First-principles data

When MnSnF6 (space group R-3) is calculated with r2SCAN+rVV10, the net moment is 0.0 μB per atom. When La2Mn2Co15 (space group R-3m) is calculated with r²SCAN, the net moment is 1.7 μB per atom.